Simulation summary

At the PBEsol level, Mg2Cd2CaZnO6 in Cm (remark: doubtful) shows a hole mass (harmonic mean over directions) of 2.457 m_e.